| crystal | case | method | remark | result |
|---|---|---|---|---|
| reaction Ir(CH2CHCHCH2)(Cp)* + H* → Ir(CH2CHCHCH2)* + CpH* on Ir(211) | - | harmonic transition-state theory on rev-vdW-DF2 | this method missed its lab check on barriers; the barrier may be far too high, as the path may not begin at the reactant's lowest pose; DFT didn't follow the whole path | 200 °C forward rate constant per site at unit coverages, log10(k/s⁻¹) -12.3; 300 °C forward rate constant per site at unit coverages, log10(k/s⁻¹) -7.8; 400 °C forward rate constant per site at unit coverages, log10(k/s⁻¹) -4.7; common logarithm of the rate constant of the back reaction in s⁻¹ per site, at 300 °C and unit coverages -20.4 |
| the reaction CH2NH* → CH2N* + H* on Si-terminated TiSi(210) (axes b < c < a) | - | harmonic transition-state theory on rev-vdW-DF2 | this method missed its lab check on barriers | log10 k_fwd (s⁻¹) at 200 °C 6.3; log10 k_fwd (s⁻¹) at 300 °C 7.5; log10 k_fwd (s⁻¹) at 400 °C 8.4; common logarithm of the rate constant of the back reaction in s⁻¹ per site, at 300 °C and unit coverages 3.4; common logarithm of the reaction probability per molecule striking the surface from the gas at 300 °C 0.0 |
| H atom transfer from adsorbed C2H4 to the Al-terminated Al3Ti(110) surface, leaving CH2CH* | - | harmonic transition-state theory on optB88-vdW//rev-vdW-DF2 | the same calculation in rev-vdW-DF2 missed its lab check on barriers | log10 k_fwd (s⁻¹) at 200 °C 5.0; log10 k_fwd (s⁻¹) at 300 °C 6.4; log10 k_fwd (s⁻¹) at 400 °C 7.5; common logarithm of the rate constant of the back reaction in s⁻¹ per site, at 300 °C and unit coverages 6.9; common logarithm of the reaction probability per molecule striking the surface from the gas at 300 °C -6.2 |
| decomposition of surface-bound SiF4 to surface-bound SiF3 and F on Mo(321) with 16.2 coadsorbed Si atoms per nm² | 1.11 nm² surface supercell | harmonic transition-state theory on optB88-vdW//rev-vdW-DF2 | the same calculation in rev-vdW-DF2 missed its lab check on clean surfaces' barriers | log10 k_fwd (s⁻¹) at 200 °C -0.3; log10 k_fwd (s⁻¹) at 300 °C 1.8; log10 k_fwd (s⁻¹) at 400 °C 3.3; common logarithm of the reaction probability per molecule striking the surface from the gas at 300 °C -10.4 |
| reaction CH4* → CH3* + H* on Si-terminated ZrSi2(021) (axes c < a < b) | - | harmonic transition-state theory on RPBE//rev-vdW-DF2 | - | log10 k_fwd (s⁻¹) at 200 °C -5.0; log10 k_fwd (s⁻¹) at 300 °C -2.5; log10 k_fwd (s⁻¹) at 400 °C -0.7; common logarithm of the rate constant of the back reaction in s⁻¹ per site, at 300 °C and unit coverages -3.5; common logarithm of the reaction probability per molecule striking the surface from the gas at 300 °C -15.4 |
| the reaction RhCl(CO)2* + Zn* → Rh(CO)2* + ZnCl* on Rh(111) | - | harmonic transition-state theory on optB88-vdW//rev-vdW-DF2 | the same calculation in rev-vdW-DF2 missed its lab check on barriers; close to its periodic image, so may depend on the cell's size; a lower path, on which other bonds change too, may exist | 200 °C forward rate constant per site at unit coverages, log10(k/s⁻¹) 9.1; 300 °C forward rate constant per site at unit coverages, log10(k/s⁻¹) 9.9; 400 °C forward rate constant per site at unit coverages, log10(k/s⁻¹) 10.4; common logarithm of the rate constant of the back reaction in s⁻¹ per site, at 300 °C and unit coverages 9.7 |
| the reaction SiClCH3* → CH3* + SiCl* on Si-terminated Mo3Si(110) | - | harmonic transition-state theory on RPBE//rev-vdW-DF2 | - | log10 k_fwd (s⁻¹) at 200 °C -0.7; log10 k_fwd (s⁻¹) at 300 °C 1.6; log10 k_fwd (s⁻¹) at 400 °C 3.2; common logarithm of the rate constant of the back reaction in s⁻¹ per site, at 300 °C and unit coverages 1.5 |
| decomposition of chemisorbed or physisorbed Hf(NH)I to surface-bound Hf(NH) and I on Hf/N-terminated HfN(100) | - | harmonic transition-state theory on r2SCAN+rVV10//rev-vdW-DF2 | the same calculation in rev-vdW-DF2 missed its lab check on barriers; the program warned about an electronic state; close to its periodic image, so may depend on the cell's size | log10 k_fwd (s⁻¹) at 200 °C 3.7; log10 k_fwd (s⁻¹) at 300 °C 5.3; log10 k_fwd (s⁻¹) at 400 °C 6.3; common logarithm of the rate constant of the back reaction in s⁻¹ per site, at 300 °C and unit coverages 11.4 |
| cleavage of chain-like *C6 into 2 *CCC on the Al-terminated (100) facet of RuAl | chain-C6: a chain of bare carbon atoms | harmonic transition-state theory on optB88-vdW//rev-vdW-DF2 | the same calculation in rev-vdW-DF2 missed its lab check on barriers | log10 k_fwd (s⁻¹) at 200 °C -8.0; log10 k_fwd (s⁻¹) at 300 °C -4.6; log10 k_fwd (s⁻¹) at 400 °C -2.2; common logarithm of the rate constant of the back reaction in s⁻¹ per site, at 300 °C and unit coverages 6.8 |
| reaction of adsorbed NH with adsorbed O to give adsorbed OH and adsorbed N on the Si-terminated (111) surface of NiSi2 | - | harmonic transition-state theory on optB88-vdW//rev-vdW-DF2 | the same calculation in rev-vdW-DF2 missed its lab check on barriers; a lower minimum lies just before the saddle | 200 °C forward rate constant per site at unit coverages, log10(k/s⁻¹) 13.0; 300 °C forward rate constant per site at unit coverages, log10(k/s⁻¹) 13.1; 400 °C forward rate constant per site at unit coverages, log10(k/s⁻¹) 13.1 |
| *Ru(CH3) + *O → *Ru(CH2) + *OH on Ru(0001) | - | harmonic transition-state theory on r2SCAN+rVV10//rev-vdW-DF2 | the same calculation in rev-vdW-DF2 missed its lab check on barriers | 200 °C forward rate constant per site at unit coverages, log10(k/s⁻¹) -3.1; 300 °C forward rate constant per site at unit coverages, log10(k/s⁻¹) -0.5; 400 °C forward rate constant per site at unit coverages, log10(k/s⁻¹) 1.3; common logarithm of the rate constant of the back reaction in s⁻¹ per site, at 300 °C and unit coverages 6.1 |
| CH3NCH(ads) → CH3N(ads) + CH(ads) on HfSi(210) (Si termination, cell axes b < c < a) | - | harmonic transition-state theory on optB88-vdW//rev-vdW-DF2 | the same calculation in rev-vdW-DF2 missed its lab check on barriers | log10 k_fwd (s⁻¹) at 200 °C 3.5; log10 k_fwd (s⁻¹) at 300 °C 5.3; log10 k_fwd (s⁻¹) at 400 °C 6.5; common logarithm of the rate constant of the back reaction in s⁻¹ per site, at 300 °C and unit coverages -4.3 |
| the reaction MoOI4* → MoI4* + O* on Mo/Si-terminated tetragonal MoSi2(110) | - | harmonic transition-state theory on rev-vdW-DF2 | this method missed its lab check on barriers | log10 k_fwd (s⁻¹) at 200 °C 4.0; log10 k_fwd (s⁻¹) at 300 °C 5.5; log10 k_fwd (s⁻¹) at 400 °C 6.5; common logarithm of the rate constant of the back reaction in s⁻¹ per site, at 300 °C and unit coverages 0.4; common logarithm of the reaction probability per molecule striking the surface from the gas at 300 °C 0.0 |
| reaction Ti(CH3CH(CH2)CH3)(CH3)Cl2* → Ti(CH3C(CH2)CH3)(CH3)Cl2* + H* on Al-terminated γ-TiAl(110) | - | harmonic transition-state theory on r2SCAN+rVV10//rev-vdW-DF2 | the same calculation in rev-vdW-DF2 missed its lab check on barriers; the slab's lower magnetic state isn't used; further bonds break past the saddle | log10 k_fwd (s⁻¹) at 200 °C 4.7; log10 k_fwd (s⁻¹) at 300 °C 6.2; log10 k_fwd (s⁻¹) at 400 °C 7.3; common logarithm of the rate constant of the back reaction in s⁻¹ per site, at 300 °C and unit coverages 6.9 |
| the reaction NHNH* → NHN* + H* on Mo/N-terminated β-Mo2N(001) | - | harmonic transition-state theory on RPBE//rev-vdW-DF2 | - | log10 k_fwd (s⁻¹) at 200 °C 3.0; log10 k_fwd (s⁻¹) at 300 °C 4.8; log10 k_fwd (s⁻¹) at 400 °C 6.1; common logarithm of the rate constant of the back reaction in s⁻¹ per site, at 300 °C and unit coverages 2.8; common logarithm of the reaction probability per molecule striking the surface from the gas at 300 °C 0.0 |
| decomposition of CH2OH* into CHOH* and H* over Ni/Si-terminated NiSi(010) (lattice constants ordered b < a < c) | - | harmonic transition-state theory on rev-vdW-DF2 | this method missed its lab check on barriers | log10 k_fwd (s⁻¹) at 200 °C 1.6; log10 k_fwd (s⁻¹) at 300 °C 3.7; log10 k_fwd (s⁻¹) at 400 °C 5.2; common logarithm of the rate constant of the back reaction in s⁻¹ per site, at 300 °C and unit coverages 5.1 |
| CHOH* → CH* + OH* on Si-terminated NbSi2(10-12) | - | harmonic transition-state theory on r2SCAN+rVV10//rev-vdW-DF2 | the same calculation in rev-vdW-DF2 missed its lab check on barriers; the surface itself rearranges | log10 k_fwd (s⁻¹) at 200 °C 6.8; log10 k_fwd (s⁻¹) at 300 °C 8.0; log10 k_fwd (s⁻¹) at 400 °C 8.8 |
| elementary step CHCHCHCHC* → CHCHCHC* + CH* on IrAl(110) with mixed Al/Ir termination | - | harmonic transition-state theory on optB88-vdW//rev-vdW-DF2 | the same calculation in rev-vdW-DF2 missed its lab check on barriers | log10 k_fwd (s⁻¹) at 200 °C 2.3; log10 k_fwd (s⁻¹) at 300 °C 4.2; log10 k_fwd (s⁻¹) at 400 °C 5.6; common logarithm of the rate constant of the back reaction in s⁻¹ per site, at 300 °C and unit coverages 5.4 |
| CH3CC(ads) → CH2CC(ads) + H(ads) on the Ni(111) surface | - | harmonic transition-state theory on rev-vdW-DF2 | this method missed its lab check on barriers | log10 k_fwd (s⁻¹) at 200 °C 5.9; log10 k_fwd (s⁻¹) at 300 °C 7.1; log10 k_fwd (s⁻¹) at 400 °C 7.9; common logarithm of the rate constant of the back reaction in s⁻¹ per site, at 300 °C and unit coverages 8.1 |
| Br atom transfer from adsorbed AlH(CH3)Br to the Al-terminated Al3Ta(110) surface, leaving AlH(CH3)* | - | harmonic transition-state theory on rev-vdW-DF2 | this method missed its lab check on barriers; no saddle was found on the path | log10 k_fwd (s⁻¹) at 200 °C 9.5; log10 k_fwd (s⁻¹) at 300 °C 10.3; log10 k_fwd (s⁻¹) at 400 °C 10.8; common logarithm of the rate constant of the back reaction in s⁻¹ per site, at 300 °C and unit coverages 13.1; common logarithm of the reaction probability per molecule striking the surface from the gas at 300 °C 0.0 |
| CH3N(CH2)CHC(CH2)O(ads) → CH2N(CH2)CHC(CH2)O(ads) + H(ads) on the Cu(111) surface | - | harmonic transition-state theory on optB88-vdW//rev-vdW-DF2 | the same calculation in rev-vdW-DF2 missed its lab check on barriers | log10 k_fwd (s⁻¹) at 200 °C 2.4; log10 k_fwd (s⁻¹) at 300 °C 4.1; log10 k_fwd (s⁻¹) at 400 °C 5.4; common logarithm of the rate constant of the back reaction in s⁻¹ per site, at 300 °C and unit coverages 9.5 |
| SiHCl* → SiCl* + H* on the Si-terminated tetragonal WSi2(112) surface | - | harmonic transition-state theory on optB88-vdW//rev-vdW-DF2 | the same calculation in rev-vdW-DF2 missed its lab check on barriers; the barrier may be too low, as DFT didn't follow the whole path | log10 k_fwd (s⁻¹) at 200 °C 6.4; log10 k_fwd (s⁻¹) at 300 °C 7.5; log10 k_fwd (s⁻¹) at 400 °C 8.3; common logarithm of the rate constant of the back reaction in s⁻¹ per site, at 300 °C and unit coverages 6.3 |
| surface reaction SiClI* → SiCl* + I* on the Si-terminated PtSi(011) surface (axes b < a < c) | - | harmonic transition-state theory on optB88-vdW//rev-vdW-DF2 | the same calculation in rev-vdW-DF2 missed its lab check on barriers | log10 k_fwd (s⁻¹) at 200 °C 11.5; log10 k_fwd (s⁻¹) at 300 °C 11.7; log10 k_fwd (s⁻¹) at 400 °C 11.8; common logarithm of the rate constant of the back reaction in s⁻¹ per site, at 300 °C and unit coverages 7.7 |
| decomposition of chemisorbed or physisorbed HCO to surface-bound CO and H on Co/Si-terminated CoSi(100) | - | harmonic transition-state theory on r2SCAN+rVV10//rev-vdW-DF2 | the same calculation in rev-vdW-DF2 missed its lab check on barriers; the saddle is mainly another motion than the bond's breaking; the slab's lower magnetic state isn't used | log10 k_fwd (s⁻¹) at 200 °C 7.5; log10 k_fwd (s⁻¹) at 300 °C 8.6; log10 k_fwd (s⁻¹) at 400 °C 9.4; common logarithm of the rate constant of the back reaction in s⁻¹ per site, at 300 °C and unit coverages -0.4 |